Computed values

Compound, Symmetry, Functional, Result
Ba2Zn5O7, Cmc2_1, r2SCAN meta-GGA, maximum longitudinal piezoelectric stress coefficient 2.69 C/m2; maximum longitudinal piezoelectric coefficient d33 71.0 pC/N; maximum longitudinal piezoelectric voltage coefficient 219.2 mV m/N; highest piezoelectric charge constant in shear 76.5 pC/N; dh 34.4 pC/N; largest squared coupling factor of the longitudinal thickness mode 41.2 %
Si2C5, Pna21, DFT (PBEsol), maximum longitudinal piezoelectric stress coefficient 0.80 C/m2; maximum longitudinal piezoelectric coefficient d33 25.8 pC/N; maximum longitudinal piezoelectric voltage coefficient 221.6 mV m/N; highest piezoelectric charge constant in shear 57.8 pC/N; largest squared coupling factor of the longitudinal thickness mode 15.4 %; lowest principal piezoelectric d coefficient (E ∥ polar axis) 3.2 pC/N